Simulation summary

compound  space group  system  functional  remark  surface energy γ [J/m^2]  measured
PrCoMnSi2  I-4m2  (100) surface, 4.0 Å film  PET-OMat-S (machine-learned potential)  -  1.59  -
AlPt  P4/mmm  (110) slab, 13.7 Å film  PBEsol  doubtful: it includes the strain energy of another functional's geometry  1.11  -
face-centered cubic gold  -  (001) slab, 22.4 Å film  EAM (force field)  -  0.92  Au (Fm-3m): mean surface energy 1.41 J/m² (near melting point)
MnP-type PdSi  Pnma  (001) surface, 9.1 Å film  PBEsol  -  1.82  -
HfMoSi  Pnma  (001) slab, 16.3 Å film  PBEsol  -  2.66  -
zinc-blende indium monophosphide  -  (110) slab, 6.3 Å film  PBE  -  0.64  surface energy 0.86 J/m² ((110) face, fracture surface energy)
titanium(IV) carbide  P6₃/mmc  (0001) slab, 8.6 Å film  PET-OMAD-S (machine-learned potential)  -  1.93  TiC (Fm-3m): mean surface energy 1.19 J/m² (face)
AlInPSb  R3m  (112̄0) slab, 8.4 Å film  PBEsol  -  0.39  -
Cl₅K₄Na  C2/m  (100) slab, 6.4 Å film  PBE  -  0.42  -
Ge₃LaRh  I4mm  (100) slab, 6.6 Å film  LDA+SOC  doubtful: it includes the strain energy of another functional's geometry  1.24  -
GaInSb₂  P3m1  (112̄0) slab, 4.5 Å film  PBEsol  -  0.38  -
carborundum  P6₃/mmc  (101̄0) slab, 10.0 Å film  PBE+D3(BJ)  doubtful: it includes the strain energy of another functional's geometry  3.70  SiC (hexagonal, P63mc): mean surface energy 3 J/m²
IrRu₂  C2/m  (001) slab, 18.7 Å film  PET-OMAD-S (machine-learned potential)  -  3.27  -
wurtzite mercury(II) telluride  P6₃mc  (101̄0) slab, 16.0 Å film  PBE  -  0.10  -
YSc2N3  P-3m1  (10-10) surface, 8.5 Å film  MACE-MPA-0 (machine-learned potential)  -  2.39  -
MoW  Cmmm  (010) slab, 9.0 Å film  PBE  -  3.05  -
N₄Ti₃Zr  R3̄m  (112̄0) slab, 7.7 Å film  PET-MAD-S 1.6 (machine-learned potential)  -  2.91  -
zinc tin trioxide  C2/m  (100) slab, 12.6 Å film  rigid-ion Morse (force field)  -  1.03  -
Si₄TiV  Amm2  (010) slab, 5.2 Å film  rVV10  doubtful: it includes the strain energy of another functional's geometry  1.94  -
ditantalum pentoxide  Cmmm  (010) slab, 19.7 Å film  SevenNet-0+D3(BJ) (machine-learned potential)  -  0.85  -
N₃TiVZr  P3m1  (112̄0) slab, 7.6 Å film  PBEsol  -  2.62  -
Ti2CN  R-3m  (11-20) surface, 6.1 Å film  WC  doubtful: it includes the strain energy of another functional's geometry  3.54  -
cesium aluminum bromide  Pnma  (001) slab, 5.1 Å film  PBE  -  0.03  -
chalcopyrite magnesium silicon arsenide  -  (110) slab, 6.3 Å film  r2SCAN  -  0.75  -
wurtzite zinc monosulfide  -  (101̄0) slab, 10.0 Å film  PBE  -  0.38  -
FeLaSi  P4/nmm  (100) slab, 4.0 Å film  vdW-DF-C09  doubtful: it includes the strain energy of another functional's geometry  1.66  -
Cu₅Ni₂  C2/m  (100) slab, 8.2 Å film  r²SCAN+rVV10  doubtful: it includes the strain energy of another functional's geometry  2.27  -
L10 CoPt  P4/mmm  (110) slab, 3.8 Å film  MEAM (force field)  -  2.33  -
MoN₂W  P3m1  (112̄0) slab, 7.0 Å film  r2SCAN  doubtful: it includes the strain energy of another functional's geometry  2.59  -
CGe₄Si₅  Imm2  (100) slab, 7.5 Å film  PBEsol  -  1.12  -
N₃Ti₂Zr  Immm  (001) slab, 18.6 Å film  PBE  -  2.74  -
PdPtSi  F4̄3m  (110) slab, 6.1 Å film  PBEsol  doubtful: it includes the strain energy of another functional's geometry  1.47  -